Computed values

Task: estimate the PBEsol, with HSE06's band energies result for trigonal CdZnSe$_{2}$ (space group No. 156) (carriers: electrons).
Answer: electron mobility from full matrix elements, along the best axis 860 cm²/(V s), electron mobility in the basal plane, where the crystal is tetragonal, trigonal or hexagonal 840 cm²/(V s), electron mobility along c, where the crystal is tetragonal, trigonal or hexagonal 860 cm²/(V s), weighted electron mobility, the mobility times the density-of-states mass to the power 3/2 38 cm²/(V s), momentum relaxation time of electrons 64 fs and size of the Seebeck coefficient with 10¹⁸ electrons per cm³, by that model 210 μV/K